First-principles data

When iron on a gallium site at an antiphase domain boundary lying on (110) in gallium(III) antimonide (space group F-43m) (charge state 0) is calculated with DFT (r2SCAN) (remark: not checked against measurements), the segregation energy at the site closest to the fault plane (negative = bound) is 0.202 eV and the minimum segregation energy among sites near the fault, negative if attractive is -0.030 eV.